Simulation summary

Q: What does PET-OMat-S (machine-learned potential) give for Sc4GaAs5 [Imm2] (on the lattice of In4GaAs5)?
A: The wavenumber of the lowest-lying optical phonon at the Brillouin zone centre (negative if imaginary) is 36.96 cm-1.

Q: What does r2SCAN meta-GGA give for inverse perovskite Ti3InN (-2% isotropic strain within the (001) plane)?
A: The wavenumber of the lowest-lying optical phonon at the Brillouin zone centre (negative if imaginary) is 164.2 cm-1.

Q: What does rVV10 give for ZrTe2 [#166]?
A: The wavenumber of the lowest-lying optical phonon at the Brillouin zone centre (negative if imaginary) is 19.93 cm-1.

Q: What does MACE-MPA-0 (machine-learned potential) give for K2NiF4-type Rb2ZnF4 [I4/mmm]?
A: The wavenumber of the lowest-lying optical phonon at the Brillouin zone centre (negative if imaginary) is 67.65 cm-1.

Q: What does DFT (PBEsol) give for Co2NiSi3P6 [#5] (at 8 GPa)?
A: The wavenumber of the lowest-lying optical phonon at the Brillouin zone centre (negative if imaginary) is 55.17 cm-1.

Task: estimate the SevenNet-l3i5 (machine-learned potential) result for Ba2CrTeO6 [#225].
Answer: wavenumber of the lowest-lying optical phonon at the Brillouin zone centre (negative if imaginary) 109.9 cm-1

Q: What does DFT (PBEsol) give for BiTaO4 [I41/amd]?
A: The wavenumber of the lowest-lying optical phonon at the Brillouin zone centre (negative if imaginary) is 42.70 cm-1.

Task: estimate the DFT (PBEsol) result for Ta2RhAl3 [#194].
Answer: wavenumber of the lowest-lying optical phonon at the Brillouin zone centre (negative if imaginary) 81.14 cm-1, phonon-limited basal-plane resistivity at 300 K 61.55 μΩ·cm, phonon-limited electrical resistivity ρc at 300 K 28.87 μΩ·cm, electron-phonon coupling strength λ 0.442 and electron mean free path (EMFP) at 300 K 4.010 nm

Q: What does HSE06 hybrid DFT give for Ta8Si3C [#89]?
A: The wavenumber of the lowest-lying optical phonon at the Brillouin zone centre (negative if imaginary) is -72.20 cm-1.

Task: estimate the PET-OMAD-S (machine-learned potential) result for SrYScTe4 [#10] (+2.4% isotropic strain within the (001) plane).
Answer: wavenumber of the lowest-lying optical phonon at the Brillouin zone centre (negative if imaginary) 44.90 cm-1

Q: What does DFT (PBEsol) give for InGaTe [#156] (uniaxial strain ε = -1% along [0001])?
A: The wavenumber of the lowest-lying optical phonon at the Brillouin zone centre (negative if imaginary) is 74.64 cm-1.

Task: estimate the GFN1-xTB (tight binding) result for ZrSe3 [#11] ((001) biaxial strain, ε∥ = +3%, ε⊥ = 0).
Answer: wavenumber of the lowest-lying optical phonon at the Brillouin zone centre (negative if imaginary) 49.02 cm-1